crystal  case  functional  remark  electron SBH [eV]  p-type Schottky barrier height [eV]
Mg_Ga or Mg_In substitutional defect at the TiN(001)/In0.5Ga0.5As(001) interface  areal density 1.44 × 10¹⁴ cm⁻²  HSE06 hybrid DFT  the Fermi level reaches a band edge; an idealized interface; the same calculation in r2SCAN failed its lab check on Si and Ge  0.72  -0.09